First-principles data

Task: estimate the r2SCAN result for Y₂Ir₅GeB₂ in P4/mbm, No. 127.
Answer: Drude plasma frequency 3.42 eV, root mean square (RMS) electron velocity on the Fermi surface 5.30 ×10⁵ m/s, resistivity–mean free path product (ρλ) 24.0 ×10⁻¹⁶ Ω m², smallest intraband plasma frequency 1.83 eV, largest principal plasma frequency 5.34 eV and product of resistivity and electron mean free path along the most favourable axis 10.4 ×10⁻¹⁶ Ω m²

Task: estimate the r2SCAN result for VCu4Au5 in P4/mmm.
Answer: Drude plasma frequency 5.03 eV, root mean square (RMS) electron velocity on the Fermi surface 6.17 ×10⁵ m/s, resistivity–mean free path product (ρλ) 13.3 ×10⁻¹⁶ Ω m², smallest intraband plasma frequency 3.71 eV, largest principal plasma frequency 5.58 eV and product of resistivity and electron mean free path along the most favourable axis 11.3 ×10⁻¹⁶ Ω m²

Task: estimate the r2SCAN+rVV10 result for MgSb in Pnma, No. 62.
Answer: Drude plasma frequency 5.57 eV, root mean square (RMS) electron velocity on the Fermi surface 13.5 ×10⁵ m/s, resistivity–mean free path product (ρλ) 23.1 ×10⁻¹⁶ Ω m², smallest intraband plasma frequency 0.89 eV, largest principal plasma frequency 9.06 eV and product of resistivity and electron mean free path along the most favourable axis 9.77 ×10⁻¹⁶ Ω m²

Q: What does r2SCAN give for Ti2VC3 in Immm?
A: The Drude plasma frequency is 4.67 eV, the root mean square (RMS) electron velocity on the Fermi surface is 4.89 ×10⁵ m/s, the resistivity–mean free path product (ρλ) is 11.7 ×10⁻¹⁶ Ω m², the smallest intraband plasma frequency is 4.04 eV, the largest principal plasma frequency is 4.97 eV and the product of resistivity and electron mean free path along the most favourable axis is 10.3 ×10⁻¹⁶ Ω m².

Task: estimate the r2SCAN result for TaW₃Mo₄ in Immm, No. 71.
Answer: Drude plasma frequency 6.82 eV, root mean square (RMS) electron velocity on the Fermi surface 8.14 ×10⁵ m/s, resistivity–mean free path product (ρλ) 9.16 ×10⁻¹⁶ Ω m², smallest intraband plasma frequency 6.40 eV, largest principal plasma frequency 7.20 eV and product of resistivity and electron mean free path along the most favourable axis 8.30 ×10⁻¹⁶ Ω m²

Q: What does r2SCAN give for MgPd6Pt5 in Cmmm?
A: The Drude plasma frequency is 4.53 eV, the root mean square (RMS) electron velocity on the Fermi surface is 3.20 ×10⁵ m/s, the resistivity–mean free path product (ρλ) is 9.36 ×10⁻¹⁶ Ω m², the smallest intraband plasma frequency is 4.05 eV, the largest principal plasma frequency is 4.91 eV and the product of resistivity and electron mean free path along the most favourable axis is 8.19 ×10⁻¹⁶ Ω m².

Q: What does r2SCAN+U+rVV10 give for Na₃Mn₂Cl₈ in C2/m, No. 12?
A: The Drude plasma frequency is 0.83 eV, the root mean square (RMS) electron velocity on the Fermi surface is 0.99 ×10⁵ m/s, the resistivity–mean free path product (ρλ) is 78.2 ×10⁻¹⁶ Ω m², the smallest intraband plasma frequency is 0.68 eV, the largest principal plasma frequency is 0.98 eV and the product of resistivity and electron mean free path along the most favourable axis is 61.4 ×10⁻¹⁶ Ω m².

Q: What does r2SCAN give for YRh₅In₄ in P4/mmm, No. 123?
A: The Drude plasma frequency is 3.75 eV, the root mean square (RMS) electron velocity on the Fermi surface is 3.99 ×10⁵ m/s, the resistivity–mean free path product (ρλ) is 16.5 ×10⁻¹⁶ Ω m², the smallest intraband plasma frequency is 3.20 eV, the largest principal plasma frequency is 4.00 eV and the product of resistivity and electron mean free path along the most favourable axis is 13.2 ×10⁻¹⁶ Ω m².

Task: estimate the r2SCAN result for Pd₁₄PtIn in Amm2, No. 38.
Answer: Drude plasma frequency 4.09 eV, root mean square (RMS) electron velocity on the Fermi surface 2.73 ×10⁵ m/s, resistivity–mean free path product (ρλ) 10.2 ×10⁻¹⁶ Ω m², smallest intraband plasma frequency 3.25 eV, largest principal plasma frequency 4.46 eV and product of resistivity and electron mean free path along the most favourable axis 8.84 ×10⁻¹⁶ Ω m²

Q: What does r2SCAN give for Ca2CuSn in P4/mmm?
A: The Drude plasma frequency is 5.42 eV, the root mean square (RMS) electron velocity on the Fermi surface is 8.09 ×10⁵ m/s, the resistivity–mean free path product (ρλ) is 14.7 ×10⁻¹⁶ Ω m², the smallest intraband plasma frequency is 3.19 eV, the largest principal plasma frequency is 6.24 eV and the product of resistivity and electron mean free path along the most favourable axis is 11.0 ×10⁻¹⁶ Ω m².

Q: What does r2SCAN give for YbPtSb in F4̄3m, No. 216?
A: The Drude plasma frequency is 2.53 eV, the root mean square (RMS) electron velocity on the Fermi surface is 1.58 ×10⁵ m/s and the resistivity–mean free path product (ρλ) is 23.0 ×10⁻¹⁶ Ω m².

Q: What does r2SCAN give for TaNi₄Ag in F4̄3m, No. 216?
A: The Drude plasma frequency is 2.93 eV, the root mean square (RMS) electron velocity on the Fermi surface is 2.57 ×10⁵ m/s and the resistivity–mean free path product (ρλ) is 15.7 ×10⁻¹⁶ Ω m².

Q: What does r2SCAN+rVV10 give for SrLa4Te5 in I4/mmm?
A: The Drude plasma frequency is 4.11 eV, the root mean square (RMS) electron velocity on the Fermi surface is 6.17 ×10⁵ m/s, the resistivity–mean free path product (ρλ) is 18.8 ×10⁻¹⁶ Ω m², the smallest intraband plasma frequency is 3.24 eV, the largest principal plasma frequency is 4.48 eV and the product of resistivity and electron mean free path along the most favourable axis is 15.9 ×10⁻¹⁶ Ω m².

Q: What does r2SCAN give for La₂Ni₄SnAs₃ in P4̄m2, No. 115?
A: The Drude plasma frequency is 3.59 eV, the root mean square (RMS) electron velocity on the Fermi surface is 3.86 ×10⁵ m/s, the resistivity–mean free path product (ρλ) is 16.0 ×10⁻¹⁶ Ω m², the smallest intraband plasma frequency is 2.61 eV, the largest principal plasma frequency is 4.00 eV and the product of resistivity and electron mean free path along the most favourable axis is 13.1 ×10⁻¹⁶ Ω m².

Q: What does r2SCAN give for Hf6Si2B in P-62m?
A: The Drude plasma frequency is 3.18 eV, the root mean square (RMS) electron velocity on the Fermi surface is 4.04 ×10⁵ m/s, the resistivity–mean free path product (ρλ) is 20.1 ×10⁻¹⁶ Ω m², the smallest intraband plasma frequency is 2.12 eV, the largest principal plasma frequency is 4.63 eV and the product of resistivity and electron mean free path along the most favourable axis is 9.58 ×10⁻¹⁶ Ω m².

Q: What does r2SCAN give for Pr₃Ni₂Ga₂ in Pbcm, No. 57?
A: The Drude plasma frequency is 1.66 eV, the root mean square (RMS) electron velocity on the Fermi surface is 1.97 ×10⁵ m/s, the resistivity–mean free path product (ρλ) is 38.2 ×10⁻¹⁶ Ω m², the smallest intraband plasma frequency is 1.28 eV, the largest principal plasma frequency is 1.83 eV and the product of resistivity and electron mean free path along the most favourable axis is 32.5 ×10⁻¹⁶ Ω m².

Q: What does r2SCAN give for BaAgGa in P2₁3, No. 198?
A: The Drude plasma frequency is 1.60 eV, the root mean square (RMS) electron velocity on the Fermi surface is 3.52 ×10⁵ m/s and the resistivity–mean free path product (ρλ) is 70.5 ×10⁻¹⁶ Ω m².

Task: estimate the r2SCAN result for LaFe2Al9 in P6/mmm.
Answer: Drude plasma frequency 2.37 eV, root mean square (RMS) electron velocity on the Fermi surface 3.48 ×10⁵ m/s, resistivity–mean free path product (ρλ) 35.5 ×10⁻¹⁶ Ω m², smallest intraband plasma frequency 1.33 eV, largest principal plasma frequency 2.74 eV and product of resistivity and electron mean free path along the most favourable axis 26.5 ×10⁻¹⁶ Ω m²

Q: What does r2SCAN give for Zr₄C₂PS in P6̄m2, No. 187?
A: The Drude plasma frequency is 3.70 eV, the root mean square (RMS) electron velocity on the Fermi surface is 4.69 ×10⁵ m/s, the resistivity–mean free path product (ρλ) is 17.9 ×10⁻¹⁶ Ω m², the smallest intraband plasma frequency is 2.08 eV, the largest principal plasma frequency is 4.28 eV and the product of resistivity and electron mean free path along the most favourable axis is 13.7 ×10⁻¹⁶ Ω m².

Task: estimate the r2SCAN result for MgRhCu in Imma, No. 74.
Answer: Drude plasma frequency 4.89 eV, root mean square (RMS) electron velocity on the Fermi surface 4.41 ×10⁵ m/s, resistivity–mean free path product (ρλ) 9.78 ×10⁻¹⁶ Ω m², smallest intraband plasma frequency 4.07 eV, largest principal plasma frequency 5.74 eV and product of resistivity and electron mean free path along the most favourable axis 7.80 ×10⁻¹⁶ Ω m²

Q: What does r2SCAN give for IrPdB in Fdd2, No. 43?
A: The Drude plasma frequency is 3.34 eV, the root mean square (RMS) electron velocity on the Fermi surface is 3.61 ×10⁵ m/s, the resistivity–mean free path product (ρλ) is 16.9 ×10⁻¹⁶ Ω m², the smallest intraband plasma frequency is 2.72 eV, the largest principal plasma frequency is 3.67 eV and the product of resistivity and electron mean free path along the most favourable axis is 14.3 ×10⁻¹⁶ Ω m².

Task: estimate the r2SCAN result for Rh₂ZrSn in I4/mmm, No. 139.
Answer: Drude plasma frequency 2.76 eV, root mean square (RMS) electron velocity on the Fermi surface 3.98 ×10⁵ m/s, resistivity–mean free path product (ρλ) 28.8 ×10⁻¹⁶ Ω m², smallest intraband plasma frequency 1.98 eV, largest principal plasma frequency 3.89 eV and product of resistivity and electron mean free path along the most favourable axis 17.4 ×10⁻¹⁶ Ω m²

Q: What does r2SCAN give for Sc₃Mg₃PtAu₂ in P6̄2m, No. 189?
A: The Drude plasma frequency is 3.51 eV, the root mean square (RMS) electron velocity on the Fermi surface is 3.56 ×10⁵ m/s, the resistivity–mean free path product (ρλ) is 15.5 ×10⁻¹⁶ Ω m², the smallest intraband plasma frequency is 2.52 eV, the largest principal plasma frequency is 4.93 eV and the product of resistivity and electron mean free path along the most favourable axis is 8.20 ×10⁻¹⁶ Ω m².

Task: estimate the r2SCAN+rVV10 result for K3CePu3Se8 in R-3m.
Answer: Drude plasma frequency 0.23 eV, root mean square (RMS) electron velocity on the Fermi surface 0.22 ×10⁵ m/s, resistivity–mean free path product (ρλ) 275 ×10⁻¹⁶ Ω m², smallest intraband plasma frequency 0.03 eV, largest principal plasma frequency 0.28 eV and product of resistivity and electron mean free path along the most favourable axis 187 ×10⁻¹⁶ Ω m²